Computed values

crystal, symmetry, system, theory, result, observed
tetragonal Ba₂Mn₃CuGe₄, P4/nmm, -, DFT (r2SCAN), maximum atomic magnetic moment μ_max 3.93 μ_B; magnetization 0.00 T; unsigned degree of spin polarisation at EF 0.00 %; energy of the lowest non-ferromagnetic order relative to the ferromagnetic state -103 meV per magnetic atom, -
Co2VO5, C2/c, -, r²SCAN+U, maximal altermagnetic spin-splitting energy 0.34 eV; average altermagnetic spin splitting 0.070 eV; energy of the lowest non-altermagnetic order relative to the lowest altermagnetic order 2.0 meV per magnetic atom, -
monoclinic Pb₅Ti₆SnO₁₈, C2/m, -, r²SCAN+rVV10, magnetic moment per atom 0.00 μ_B/atom, -
V3Tc3MnRu, R3m, (10-11) surface, r²SCAN+rVV10, E_surf 3.41 J m⁻², -
AlPO4, P42/m, -, DD-RSH-CAM, calculated excess of the smallest direct bandgap over the fundamental bandgap at the DD-RSH-CAM level 0.02 eV, -
triclinic In₂Hf₂(Se₂)(P₂Se₆)Se₄, P-1, -, r²SCAN+rVV10, average volume per atom 25.8 Å^3/atom, -
monoclinic TiO₂, C2/c, -, SCAN, volumetric mass density 2.77 g/cm3, TiO2 (α): density = 4.14 g/cm³
Co2NbTe6, P-3m1, -, r²SCAN+rVV10, volumetric mass density 7.52 g/cm3; energy above the convex hull of competing phases 29 meV per atom; energy of cohesion 3.81 eV/atom; total density of states (TDOS) at EF 0.47 per eV per atom, -
monoclinic Sc₂NiCu, P2₁/m, "(210) slab, no spin", DFT (r2SCAN), electron work function 3.62 eV, -
orthorhombic BaB₅O₇N, Pna2₁, -, DFT (r2SCAN), volumetric mass density 4.51 g/cm3; energy above the convex hull of competing phases 46 meV per atom; energy of cohesion 6.63 eV/atom, -
Ti2GeO5, P21/c, -, r²SCAN+U, volumetric mass density 4.32 g/cm3; energy above the convex hull of competing phases 34 meV per atom, -
tetragonal Tc₂ZnSi₃, P4mm, -, DFT (r2SCAN), G-modulus 163 GPa; modulus of elasticity in tension 389 GPa, -